Calculated properties

When Mn2Ni4Zn3 [P-3m1] is calculated with r²SCAN, the mean Bader charge (Mn) is 0.61 e, the mean Bader charge (Ni) is -0.39 e and the mean Bader charge (Zn) is 0.11 e.
When cubic Na3PSe4 [I-43m] is calculated with r²SCAN, the mean Bader charge (Na) is 0.86 e, the mean Bader charge (P) is 0.51 e and the mean Bader charge (Se) is -0.77 e.
We ran r²SCAN on CsPaTeO6 [Imma] and found that its mean Bader charge (Cs) is 0.92 e, its mean Bader charge (Pa) is 3.03 e, its mean Bader charge (Te) is 3.50 e and its mean Bader charge (O) is -1.24 e.
We ran r2SCAN+rVV10 on YBiPdSe3 (yttrium bismuth palladium selenide) [Cmcm, #63] and found that its mean Bader charge (Y) is 1.90 e, its mean Bader charge (Bi) is 0.97 e, its mean Bader charge (Pd) is -0.21 e and its mean Bader charge (Se) is -0.89 e.
When the Mg-Pd-Ag compound Mg2Pd9Ag [P4/mmm, #123] is calculated with r²SCAN, the mean Bader charge (Mg) is 1.62 e, the mean Bader charge (Pd) is -0.38 e and the mean Bader charge (Ag) is 0.17 e.
We ran r²SCAN on LaPd9In2 [P4/mmm] and found that its mean Bader charge (La) is 1.46 e, its mean Bader charge (Pd) is -0.35 e and its mean Bader charge (In) is 0.84 e.
When the Mg-Ti-Pd compound MgTi3Pd12 [P4/mmm, #123] is calculated with r²SCAN, the mean Bader charge (Mg) is 1.60 e, the mean Bader charge (Ti) is 1.59 e and the mean Bader charge (Pd) is -0.53 e.
When GaCs3Ge2O7 [C2/c, #15] is calculated with r²SCAN, the mean Bader charge (Cs) is 0.87 e, the mean Bader charge (Ga) is 1.94 e, the mean Bader charge (Ge) is 2.42 e and the mean Bader charge (O) is -1.34 e.
When BaMnFeF7 (barium manganese iron fluoride) [C2/c, #15] is calculated with r2SCAN+U, the mean Bader charge (Ba) is 1.77 e, the mean Bader charge (Mn) is 1.68 e, the mean Bader charge (Fe) is 2.11 e and the mean Bader charge (F) is -0.79 e.
When the Y-Co compound YCo3 [Cmcm, #63] is calculated with r²SCAN, the mean Bader charge (Y) is 1.54 e and the mean Bader charge (Co) is -0.51 e.
When the La-Pt-In compound La5Pt2In [I4/mcm, #140] is calculated with r²SCAN, the mean Bader charge (La) is 1.17 e, the mean Bader charge (Pt) is -1.98 e and the mean Bader charge (In) is -1.89 e.
When the Y-Co-Ga compound YCo2Ga [R-3m, #166] is calculated with r²SCAN, the mean Bader charge (Y) is 1.65 e, the mean Bader charge (Co) is -0.63 e and the mean Bader charge (Ga) is -0.39 e.
We ran r2SCAN+rVV10 on Ag2HgTeBr2 [Cmc21] and found that its mean Bader charge (Ag) is 0.41 e, its mean Bader charge (Hg) is 0.28 e, its mean Bader charge (Te) is -0.04 e and its mean Bader charge (Br) is -0.53 e.
When ZrVGa [Pnma] is calculated with r²SCAN, the mean Bader charge (Zr) is 1.31 e, the mean Bader charge (V) is 0.36 e and the mean Bader charge (Ga) is -1.68 e.
When Ca2ZnBiSb (calcium zinc bismuth antimonide) [Cmc21, #36] is calculated with r2SCAN+rVV10, the mean Bader charge (Ca) is 1.39 e, the mean Bader charge (Zn) is 0.12 e, the mean Bader charge (Bi) is -1.40 e and the mean Bader charge (Sb) is -1.52 e.
When FeV2O6 (iron vanadium oxide) [C2/c, #15] is calculated with r2SCAN+U, the mean Bader charge (Fe) is 1.60 e, the mean Bader charge (V) is 2.31 e and the mean Bader charge (O) is -1.04 e.